Calculated properties

Task: estimate the vdW-DF-cx result for As_Se (next to 1 Mo and 2 Nb) in MoNbSe4 (Pmma) (1/16 substitution) (remark: doubtful: the cells may differ in a second way, such as a distortion that only some of them made, so their differences needn't come from the stated change).
Answer: electronic density of states near the Fermi level (within about 0.4 eV) 0.521 states/eV per atom

Q: What does r2SCAN+D4 give for a free-standing 2D crystal of BiSbTe3 (R3m) (1L) (remark: doubtful)?
A: The E_vac − E_CBM is 4.18 eV.

Task: estimate the PBE+D3 result for Al2Ga3P5 (11-20) (R3m) (film 3.9 angstroms in thickness).
Answer: calculated minimum direct energy gap 2.195 eV

Q: What does rev-vdW-DF2 give for a neutral C vacancy in Hf4CN3 (Cmmm) (32-atom cell)?
A: The electronic density of states near the Fermi level (within about 0.4 eV) is 0.282 states/eV per atom.

Q: What does r2SCAN meta-GGA give for chalcopyrite CdGeAs2?
A: The a-axis length is 5.984 angstrom, the c is 11.31 angstrom, the mass per unit volume is 5.494 g/cm3, the average nearest-neighbour interatomic distance is 2.497 angstrom and the minimum distance between any two atoms is 2.447 angstrom.
When it is measured, a = 5.943, c = 11.217 Å (tetragonal) and the density is 5.6 g/cm³ (crystalline state).

Q: What does DFT (PBE) give for Sb4S3Te3 (C2/m)?
A: The cell volume per atom is 30.6 A^3/atom.

Q: What does r2SCAN meta-GGA give for Cu_Ir in Co3IrSi4 (R3) (1/4 substitution)?
A: The substitution energy E_sub is 1.59 eV.

Task: estimate the DFT (PBEsol) result for Al2AsSb (11-20) (P3m1) (film 8.4 angstroms in thickness).
Answer: surface energy per unit area 0.57 J/m²